First-principles data

Compound  Symmetry  Case  Method  Result
ordered SnS0.2Se0.6Te0.2  R3m  -1.5% uniaxial strain along [0001]  DFT-LDA  ΔE vs. the undeformed cell 0.858 meV/atom; σ_uniaxial (tensile > 0) -0.739 GPa
YRuP  P-62m  -  PET-OMat-S (machine-learned potential)  polycrystalline shear modulus in the Voigt-Reuss-Hill approximation 74.93 GPa; Young's modulus (Voigt–Reuss–Hill average) 189.9 GPa; second-order elastic constant C11 218.8 GPa; second-order elastic constant C12 76.98 GPa; second-order elastic constant C13 102.8 GPa; second-order elastic constant C33 223.6 GPa
SrAgO2  C2/m  +2.4% uniaxial strain along [001]  DFT-LDA  calculated Eg^dir 0.829 eV
WCo4Al3  I4/mmm  -  DFT (PBEsol)  bulk modulus 209 GPa